| formula | space group | system | method | remark | result |
|---|---|---|---|---|---|
| AgNbSe3 | Cmcm | - | r2SCAN | - | density of states within about 0.2 eV of the Fermi energy 0.069 states/eV per atom |
| ReMoAu10 | Imm2 | - | PET-OMat-S (machine-learned potential) | - | aggregate shear-wave velocity V_S 1.514 km s⁻¹; Debye temperature Θ_D from the average sound velocity 196.3 K |
| Na2ThF6 | P-31m, trigonal | neutral Na_i, 27-atom cell, from the pure elements | PBEsol | - | ΔE_f 1.46 eV |
| ZrRh3Zn2 | P-3m1 | (10-10) surface, 3.8 Å film | HSE06 | doubtful | density of states within about 0.2 eV of the Fermi energy 0.493 states/eV per atom |
| MgAu3Zn4 | C2/m, monoclinic | (010) face, 9.1 Å film | r2SCAN+SOC | - | density of states within about 0.2 eV of the Fermi energy 0.268 states/eV per atom |
| NbRh | Pmma, orthorhombic | - | LDA | - | density of states within about 0.4 eV of the Fermi energy 0.997 states/eV per atom |
| TaWMo14 | P4/mmm, tetragonal | neutral Ta_Mo (site 5 of 5), 32-atom cell, from the pure elements | r2SCAN+SOC | doubtful: it includes the strain energy of another functional's geometry | ΔE_f -0.43 eV |
| Te2Se | P63mc | sheet, 2 layers | r2SCAN+D4 | doubtful | CBM depth below vacuum 5.31 eV |